DFT results

At the r2SCAN+rVV10 with HSE06 band edges level, the point defect Li_Be in SiS2-type BeCl2 (remark: further charges may be stable) shows a N_unpaired (q = 0) of 1 and a N_unpaired (q = -1) of 0.00.
According to r2SCAN with HSE06 band edges, the point defect O_Sb in Ho1 Li3 Sb2 in P-3m1 has a N_unpaired (q = +1) of 0.00 and a N_unpaired (q = 0) of 1.
At the r2SCAN with HSE06 band edges level, the point defect O_i in Al10 B12 Ba8 O41 in P-1 shows a N_unpaired (q = +1) of 1, a N_unpaired (q = 0) of 0.00, a N_unpaired (q = -1) of 1 and a N_unpaired (q = -2) of 0.00.
At the r2SCAN with HSE06 band edges level, the point defect Va_Ge in titanite-type CaGe2O5 in C2/c (Wyckoff 4e, x = 0, y = 0.69, z = 0.25) (remark: further charges may be stable) shows a N_unpaired (q = +3) of 1, a N_unpaired (q = +2) of 0.00, a N_unpaired (q = +1) of 1, a N_unpaired (q = 0) of 0.00, a N_unpaired (q = -2) of 0.00 and a N_unpaired (q = -3) of 1.